{"formula": "ScNiAl", "sg": "P-62m", "case": "(11-20) surface, no spin", "xc": "r2SCAN", "E_surf [J/m²]": 1.75}
{"formula": "zirconium aluminum carbide (Zr₅Al₂C₃)", "sg": "R-3m, #166", "case": "(01-15) facet", "xc": "r2SCAN", "E_surf [J/m²]": 1.94}
{"formula": "chalcopyrite BeSnAs2", "sg": "I-42d", "case": "(112) surface", "xc": "r2SCAN", "remark": "may be polar", "E_surf [J/m²]": 0.88}
{"formula": "rubidium aluminum iodide (RbAlI₃)", "sg": "P2₁/c, #14", "case": "(10-3) facet", "xc": "r²SCAN+rVV10", "E_surf [J/m²]": 0.19}
{"formula": "(100)-oriented intermetallic GdPd₃ surface", "sg": "Pm-3m, #221", "xc": "r2SCAN", "E_surf [J/m²]": 1.65}
{"formula": "(312)-oriented intermetallic Fe₂CoAl₄ surface", "sg": "I4/mmm, #139", "xc": "r2SCAN", "E_surf [J/m²]": 1.89}
{"formula": "lead telluride (PbTe₂)", "sg": "I4/mcm, #140", "case": "(111) facet", "xc": "PBEsol", "E_surf [J/m²]": 0.29}
{"formula": "indium gallium arsenide (InGa₂As₃)", "sg": "Cc, #9", "case": "(33-1) facet", "xc": "r²SCAN+rVV10", "E_surf [J/m²]": 0.79}
{"formula": "(10-1)-oriented Bi₃TeS₆ surface", "sg": "P2₁/m, #11", "xc": "r²SCAN+rVV10", "E_surf [J/m²]": 0.35}
{"formula": "barium platinum tin antimonide (BaPt₂SnSb)", "sg": "P2₁/m, #11", "case": "(11-2) facet", "xc": "r2SCAN", "E_surf [J/m²]": 0.75}
{"formula": "ZrIrSb", "sg": "F-43m", "case": "(100) surface", "xc": "r2SCAN", "E_surf [J/m²]": 1.97}
{"formula": "cadmium beryllium sulfide (Cd₃BeS₄)", "sg": "P-43m, #215", "case": "(331) facet", "xc": "r²SCAN+rVV10", "E_surf [J/m²]": 0.75}
{"formula": "(101)-oriented chalcopyrite ZnGeP₂ surface", "xc": "r²SCAN+rVV10", "E_surf [J/m²]": 1.09}
{"formula": "(001)-oriented intermetallic Mg₄CuIn₃ surface", "sg": "P4/mmm, #123", "xc": "r2SCAN", "E_surf [J/m²]": 0.75}
{"formula": "(150)-oriented intermetallic LaPdIn₄ surface", "sg": "Cmcm, #63", "xc": "r2SCAN", "E_surf [J/m²]": 0.84}
{"formula": "LiNdBi", "sg": "Pnma", "case": "(010) surface", "xc": "r²SCAN+rVV10", "E_surf [J/m²]": 0.90}
{"formula": "(100)-oriented intermetallic SrRhPb surface", "sg": "Pnma, #62", "xc": "r2SCAN", "E_surf [J/m²]": 0.83}
{"formula": "zinc tantalum oxide (Zn₃Ta₂O₈)", "sg": "C2/c, #15", "case": "(010) facet", "xc": "r2SCAN", "E_surf [J/m²]": 0.95}
{"formula": "ScSbO4", "sg": "C2/c", "case": "(010) surface", "xc": "r2SCAN", "E_surf [J/m²]": 0.79}
{"formula": "Ce2Ru3Ir3B4", "sg": "P6/mmm", "case": "(0001) surface", "xc": "r2SCAN", "E_surf [J/m²]": 2.51}
{"formula": "(-111)-oriented Cu₂ZnSnTe₂Se₂ surface", "sg": "P1, #1", "xc": "r2SCAN", "remark": "may be polar", "E_surf [J/m²]": 0.40}
{"formula": "(10-12)-oriented Zr₂CSe MAX phase surface", "xc": "PBEsol", "E_surf [J/m²]": 1.99}
{"formula": "YBiFe6(BO3)8", "sg": "P2", "case": "(100) surface", "xc": "r²SCAN+U", "E_surf [J/m²]": 0.83}
{"formula": "(11-2)-oriented Ag₃Sb₄Te₈ surface", "sg": "P2/m, #10", "xc": "r²SCAN+rVV10", "remark": "perhaps lowered by a distortion", "E_surf [J/m²]": 0.17}